Calculated properties

formula, symmetry, system, theory, remark, result
MnCl2(10-14), -, "reaction Mn(SCH3)* + Cl* → Mn vacancy + MnCl(SCH3)(g) at a top Mn atom (originally bonded to 5 Cl), 1.58 nm² cell", r²SCAN+rVV10, not checked against measurements, desorption energy of the etch product 3.17 eV
gas-phase oxidative addition of HF to Rh(Me-amd)(CO)2 to give RhH(Me-amd)F(CO)2, -, "Me-amd: N,N'-dimethylacetamidinate", ωB97M-V//ωB97X-D3(BJ), "this method missed its lab check on transition metals' reaction enthalpies; a species has a lower, rearranged form", reaction enthalpy at 298 K 53.0 kJ/mol; Gibbs energy of reaction at 100 °C and 1 bar 107.3 kJ/mol; Gibbs energy of reaction at 200 °C and 1 bar 121.8 kJ/mol; Gibbs energy of reaction at 300 °C and 1 bar 136.2 kJ/mol; Gibbs energy of reaction at 400 °C and 1 bar 150.5 kJ/mol
wurtzite AlN, P63mc, "Tc(Al), charge -1, spin 5/2, about C3v symmetry, nucleus: Tc with 4 N at 2.14 to 2.15 Å, part of the defect and with the most spin", HSE, not checked against measurements, quadrupole coupling eQVzz/h of ⁹⁹Tc 1.96 MHz; field-gradient asymmetry η 0.00
alpha-Al2O3, R-3c, "Si on Al's site next to interstitial O, charge 0, spin 1/2, about C1 symmetry, nucleus: Si with 6 O at 1.70 to 1.95 Å, part of the defect, 3.72 Å from the atom with the most spin", PBEsol on HSE06 geometries, this charge is never the stable one, net spin on the atom (in its Voronoi cell) 0.006 electrons
"hydroxylated α-cristobalite SiO2(101) (single silanols, 4.9 OH/nm²)", -, "reaction Mg-O-H* + LaCp3 → Mg-O-La(C5H5)2* + CpH (next cycle's ligand exchange; following O-H* + MgCp2 → O-Mg(C5H5)* + CpH and then O-Mg(C5H5)* + H2O → O-Mg(OH)* + CpH; the grafted Mg is bonded to two O and one OH of the surface), cell area 1.63 nm²", transition-state theory on HSE06-D3(BJ)//r²SCAN+rVV10, r2SCAN+rVV10 missed its lab check on barriers; the reference surface relaxed to a lower form; the starting fragment isn't quite the equation's, "log10 of the rate constant of crossing the barrier in s⁻¹ (from the adsorbed state, 100 °C) 6.9; log10 of the rate constant of crossing the barrier in s⁻¹ (from the adsorbed state, 200 °C) 8.2; log10 of the rate constant of crossing the barrier in s⁻¹ (from the adsorbed state, 300 °C) 9.0; log10 of the rate constant of crossing the barrier in s⁻¹ (from the adsorbed state, 400 °C) 9.5"
zinc-blende SiGe, F-43m, "Ni(Si), an ordered alloy, charge -1, spin 1/2, about Cs symmetry, nucleus: Si with 4 Ge at 2.40 to 2.43 Å, 3.71 Å from the atom with the most spin, mean of 2 alike", DD-PBE0 on HSE06 geometries, not the lowest state that a search found; not HSE06's ground state, net spin on the atom (in its Voronoi cell) 0.014 electrons
Ga-Zn-O in the amorphous phase (Ga:Zn at. ratio 1:5), -, "Ga atom (with a share of the trapped electrons; neighbours O at 1.92, 2.01 and 2.02 Å; nearest metal Zn at 2.70 Å; 1.53 Å from the defect) at an O vacancy holding one H (charge -1; as H on metal; the missing O was bonded to 1 Ga and 2 Zn; nearest metals Ga at 1.5 Å, Zn at 1.5 Å, Zn at 1.9 Å, Zn at 3.1 Å and Zn at 3.2 Å)", HSE06 on r²SCAN geometries, "such values missed their lab check; a learned potential made the glass; it may ionize in a larger cell; metals trap two of the electrons, and in HSE06 such forms are almost never as stable as charge +1", quadrupole coupling C_Q of ⁷¹Ga -28.7 MHz; field-gradient asymmetry η 0.23
ScCp3 adsorbed on Al/Sc-terminated Al3Sc(111) precovered with 15.3 Al per nm², -, supercell area of 2.03 nm², optB88-vdW//rev-vdW-DF2, the same calculation in rev-vdW-DF2 missed its lab check on clean surfaces; the surface itself rearranges, adsorption energy (negative if bound) -1.33 eV; change in adsorption energy from the clean surface (positive if weaker) 0.18 eV
In-Ga-O in the amorphous phase (In:Ga at. ratio 1:5), -, "Ga atom (bonded to 4 O; 3.30 Å from the defect) at an O vacancy (charge +2; the missing O was bonded to 1 In and 2 Ga; nearest metals Ga at 1.9 Å, In at 2.2 Å, Ga at 2.3 Å, Ga at 3.2 Å and Ga at 3.3 Å)", r²SCAN, such values missed their lab check; a learned potential made the glass, quadrupole coupling C_Q of ⁷¹Ga 11.4 MHz; field-gradient asymmetry η 0.53
(010) surface of YF3, -, "reaction YBr2* + F* + SiBr4(g) → YBr3* + SiFBr3(g) at a top Y atom (originally bonded to 8 F), 1.66 nm² supercell", ωB97M-V//r²SCAN+rVV10, not checked against measurements, reaction energy of the ligand's uptake -0.47 eV
"In-Ga-Zn oxide (amorphous, 1:4:1 metal atomic ratio)", -, "In atom (with a share of the trapped electrons; neighbours O at 2.14, 2.17, 2.20, 2.27 and 2.49 Å; nearest metal Ga at 2.68 Å; 2.75 Å from the defect) at interstitial H (charge -1; as a hydroxyl; nearest metals Ga at 2.5 Å, In at 2.7 Å, In at 2.8 Å, In at 3.2 Å and Ga at 3.2 Å)", HSE06 on r²SCAN geometries, "such values missed their lab check, which had only other elements; a learned potential made the glass; metals trap two of the electrons, and in HSE06 such forms are almost never as stable as charge +1", quadrupole coupling C_Q of ¹¹⁵In 141 MHz; field-gradient asymmetry η 0.69
Ge(100)-2×1 with the dangling bond of every dimer atom saturated by one Cl, -, "etch step (*Ge)2(*GeCl)GeCl + NH3(g) → (*Ge)2(*GeCl)Ge(NH2) + HCl(g) (NH3 replacing Cl), cell area 1.28 nm²", RPBE//r²SCAN+rVV10, r2SCAN+rVV10 missed its lab check on barriers; the saddle may be that of another motion, reverse barrier (from the adsorbed products) 0.27 eV
hexagonal La2O3, P-3m1, "Cr(La), charge -1, spin 2, about C1 symmetry, nucleus: Cr with 4 O at 2.00 to 2.11 Å, part of the defect and with the most spin", HSE, -, net spin on the atom (in its Voronoi cell) 3.734 electrons; net s spin on the atom (in its PAW sphere) 0.059 electrons; net p spin on the atom (in its PAW sphere) 0.028 electrons; net d spin on the atom (in its PAW sphere) 3.495 electrons
clean Si(111) 2×2 adatom structure, -, "reaction Si3H8(g) → Si2H5* + SiH3* (dissociative adsorption; Si2H5 goes to the Si adatom and SiH3 to the Si rest atom) at an adatom and the nearest rest atom (bare Si and bare Si), cell area 1.54 nm²", r²SCAN+rVV10, so low a frequency is only rough, lower bound on the transition state's imaginary frequency 89 cm-1
SiH3Cl* → SiH3* + Cl* step on Si-terminated t-MoSi2(112) at a N(CH3)2 precoverage of 4.0 nm⁻², -, supercell area of 1.24 nm², optB88-vdW//rev-vdW-DF2, not checked against measurements; an adsorbed state may be short-lived, reaction energy (each species adsorbed separately) -0.58 eV
Si3H8* → SiH3SiH2SiH2* + H* on Co/Si-terminated CoSi(100) with 3.2 Me-amd per nm², -, "1.56 nm² cell, Me-amd: N,N'-dimethylacetamidinate", harmonic transition-state theory on RPBE//rev-vdW-DF2, "it may split as it lands; the layer has a lower arrangement that the search missed; the reactant is unbound in this method, so this means little", log10 of the forward rate constant in s⁻¹ (200 °C) 7.5; log10 of the forward rate constant in s⁻¹ (300 °C) 8.4; log10 of the forward rate constant in s⁻¹ (400 °C) 9.1
RhAl, Pm-3m, "Zn diffusion via vacancies, substitutional on the Rh site, paired with a Rh vacancy, chemical potentials limited by the elemental phases or spontaneous vacancy formation, competing compounds neglected", PBEsol on r²SCAN geometries, the same calculation in r2SCAN missed its lab check; an upper bound; diffusion in real samples may be far faster, activation energy of diffusion with equilibrium vacancies (Rh-rich) 5.31 eV; activation energy of diffusion with equilibrium vacancies (Al-rich) 3.37 eV
wurtzite GaN, -, "Pd(Ga), charge -1, spin 1, about Cs symmetry, nucleus: Ga with 4 N at 1.91 to 1.95 Å, 3.19 Å from the atom with the most spin", HSE, -, quadrupole coupling eQVzz/h of ⁶⁹Ga -8.42 MHz; field-gradient asymmetry η 0.05; net spin on the atom (in its Voronoi cell) 0.004 electrons; net s spin on the atom (in its PAW sphere) -0.001 electrons; net p spin on the atom (in its PAW sphere) -0.001 electrons; net d spin on the atom (in its PAW sphere) 0.004 electrons
activated complex in the gas-phase reaction between WCl5 and cyclic OSiH2OSiH2OSiH2OSiH2 yielding W(OSiH2OSiH2OSiH2OSiH2Cl)Cl4, -, doublet path; second reactant: a molecular model of a siloxane ring of four Si; surface modeled: silica, ωB97X-V, -, magnitude of the imaginary frequency 171 cm-1; total Hirshfeld charge on the first reactant's atoms 0.03 e; net spin population on the first reactant's atoms 0.99
clean InP(110), -, "etch step *In + *PH2 + HBr(g) → *In-Br + PH3(g) (HBr turning PH2 into PH3; once the site has reacted with 2 HBr), 1.47 nm² supercell", RPBE//r²SCAN+rVV10, not checked against measurements; the reference surface relaxed to a lower form, "adsorption energy before reaction (negative if bound) 0.19 eV; reaction energy (from the separated reactants to the separated products) -0.65 eV; reaction energy (from the separated reactants to the adsorbed products, before desorption) -1.14 eV"
"loss of one F atom from adsorbed MoF6 to the Mo(110) surface, leaving MoF5* and F*, at an oxygen precoverage of 10.7 atoms per nm²", -, supercell area of 1.12 nm², RPBE//rev-vdW-DF2, "the layer rearranges into a higher form than its reference, and a lower one may exist; an adsorbed state may be short-lived; the layer has a lower arrangement that the search missed", activation barrier from the adsorbed reactant 0.38 eV
monoclinic ZrO2, P21/c, "F(O)-Y(Zr) associate, lowest formation energy configuration for each q", HSE, not checked against measurements, change in formation energy at a hydrostatic volume change of -1.5% (charge 0) 116 meV; change in formation energy at a hydrostatic volume change of +1.5% (charge 0) -120 meV; change in formation energy at -2% biaxial strain in the (001) plane (charge 0) 181 meV; change in formation energy at +2% biaxial strain in the (001) plane (charge 0) -192 meV; change in formation energy at -1% strain under uniaxial stress along [100] (charge 0) 39 meV; change in formation energy at +1% strain under uniaxial stress along [100] (charge 0) -43 meV
V2AlC, P63/mmc, "Rh diffusion via vacancies, replacing aluminum, with an aluminum-site vacancy as its partner", optB86b-vdW on r²SCAN geometries, not checked against measurements; activation energies built on it missed their lab check, migration barrier (within the (001) plane) 0.93 eV; top of the highest hop in which the guest moves (above the lowest guest-vacancy pair) 0.93 eV
bare Cu(111), -, "reaction Et* + H* → C2H6 (ligand's removal by adsorbed hydrogen; following C2H6 → Et* + H*), 0.88 nm² cell", transition-state theory on r²SCAN+rVV10, not checked against measurements, log10 of the rate constant of crossing the barrier in s⁻¹ (100 °C) 3.2; log10 of the rate constant of crossing the barrier in s⁻¹ (200 °C) 5.3; log10 of the rate constant of crossing the barrier in s⁻¹ (300 °C) 6.7; log10 of the rate constant of crossing the barrier in s⁻¹ (400 °C) 7.6